Calculated properties

| Crystal | Space group | Case | Functional | Remark | Energy relative to the P2/m order with 44% unlike pairs [meV/atom] |
|---|---|---|---|---|---|
| ZrVMo2N4 | P2/m | P2/m order with 67% unlike pairs | DFT-HSE06 | doubtful: it includes the strain energy of another functional's geometry | -4.195 |